Simulation summary

Formula, System, Theory, Remark, Result
reaction N2H4* → 2 NH2* on Ru(0001) precovered with 1.9 (EtCp) per nm², A = 1.59 nm², rev-vdW-DF2, this method missed its lab check on clean surfaces' barriers, activation energy (E_a) relative to the adsorbed reactant state 0.26 eV; E_TS − E(separately adsorbed products) 2.09 eV
the reaction CH3N(C)CH2* → CH3NC* + CH2* on Mo(110), -, RPBE//rev-vdW-DF2, -, activation energy (E_a) relative to the adsorbed reactant state 0.60 eV
NH2NH* → NH2* + NH* on Rh(211), -, optB88-vdW//rev-vdW-DF2, the same calculation in rev-vdW-DF2 missed its lab check, activation energy (E_a) relative to the adsorbed reactant state 0.58 eV
the reaction CHCCCH2CHC* → CCHCH2CC* + CH* on Ir(111), -, rev-vdW-DF2, this method missed its lab check, activation energy (E_a) relative to the adsorbed reactant state 1.23 eV